First-principles data

rhombohedral Al4C3 [No. 166], neutral V_C (6-fold site), 28-atom supercell by revPBE => calculated energy gap between occupied and unoccupied states 0.000 eV
Ga3PAsSb [No. 156], Cd_Ga (next to 1 As and 3 P), 1-in-12 replacement by LDA => calculated energy gap between occupied and unoccupied states 0.000 eV
InGaAl2Sb4 [No. 25], neutral V_Sb (next to 2 Al and 2 In), 32-atom supercell by PBEsol (remark: doubtful: the moment doesn't fit the electron count, so bands are partly filled on this k-mesh) => calculated energy gap between occupied and unoccupied states 0.000 eV
SnSb2Se2Te2 [No. 160] by rVV10 => calculated energy gap between occupied and unoccupied states 0.181 eV
GaAlNP [No. 156], Pb_Al (3-fold site), 1-in-8 replacement by HSE06 => calculated energy gap between occupied and unoccupied states 0.197 eV, largest local spin magnetic moment μ_spin 0.127 μB
CdZn5Se3Te3 [P3m1], Cl substituting for Se (site 1 of 3), 1 in 9 by PBEsol => calculated energy gap between occupied and unoccupied states 0.000 eV
Ge5Si7 [P3m1], Al substituting for Ge (site 5 of 5), 20% Al by LDA => calculated energy gap between occupied and unoccupied states 0.000 eV
InAlO3 [No. 155], N_O (4-fold site), 16.7% N-doped by HSE06@PBE => calculated energy gap between occupied and unoccupied states 1.680 eV, M_tot per cell 1 μB, largest local spin magnetic moment μ_spin 0.260 μB
Pb2SnSe3 [No. 164], neutral Sn_Se (next to 3 Pb and 3 Sn), 24-atom supercell by PBE => calculated energy gap between occupied and unoccupied states 0.000 eV
HfSiSe [P4/nmm], under -1% of biaxial strain in the (001) plane by WC => calculated energy gap between occupied and unoccupied states 0.000 eV
ordered SnS1.5Se0.5 [No. 156], P_S (site 1 of 3), 1-in-12 replacement by PBE+D3(BJ) (remark: doubtful: the moment doesn't fit the electron count, so bands are partly filled on this k-mesh) => calculated energy gap between occupied and unoccupied states 0.000 eV
In2AlAsSb2 [No. 156], Cd_In (next to 1 As and 3 Sb), 1-in-8 replacement by PBE => calculated energy gap between occupied and unoccupied states 0.000 eV
CdAs2 [No. 98], Al_Cd, 1-in-8 replacement by PBEsol+D3 => calculated energy gap between occupied and unoccupied states 0.000 eV
In4GaAs2Sb3 [Cm] by HSEsol => calculated energy gap between occupied and unoccupied states 0.083 eV
ordered GaTe0.75S0.25 [No. 156], Pb_Ga (site 1 of 4), biaxial ε∥ = -2% on (0001), doping level 1/16 by PBE => calculated energy gap between occupied and unoccupied states 0.000 eV
ordered In0.75Al0.25N [No. 156], neutral N_i, 32-atom supercell by r2SCAN0 => calculated energy gap between occupied and unoccupied states 0.000 eV, M_tot per cell 1 μB, largest local spin magnetic moment μ_spin 0.506 μB